Computed values

formula & symmetry & method & result \\
\hline
C6H6Br2Cl2CuN4 & P21/c & r²SCAN+rVV10 & electron density of states mass 5.3 m_e; effective density of conduction states at 300 K 3e+20 per cm³; distance to the next conduction band of its spin 0.00 eV; distance to the conduction bottom of the other spin 2.76 eV; hole mass 3.3 m_e; hole density of states mass 4.1 m_e \\
Cu2MnSnTe2Se2 & C2 & r²SCAN+rVV10 & electron density of states mass 0.11 m_e; effective density of conduction states at 300 K 9.3e+17 per cm³; distance to the next conduction band of its spin 1.00 eV; hole mass 0.59 m_e; hole density of states mass 0.92 m_e; effective density of valence states at 300 K 2.2e+19 per cm³ \\
MgCr$_3$(SO$_4$)$_3$(SeO$_4$)$_3$ & P1 & r²SCAN+U & electron density of states mass 4.1 m_e; effective density of conduction states at 300 K 2.1e+20 per cm³; distance to the next conduction band of its spin 2.37 eV; distance to the conduction bottom of the other spin 2.45 eV; hole mass 20 m_e; hole density of states mass 10 m_e \\
RbSr2CdF8 & Pmmm & DFT (r2SCAN) & electron density of states mass 17 m_e; effective density of conduction states at 300 K 1.7e+21 per cm³; distance to the next conduction band of its spin 4.92 eV; hole mass 3.2 m_e; hole density of states mass 6.2 m_e; effective density of valence states at 300 K 3.9e+20 per cm³ \\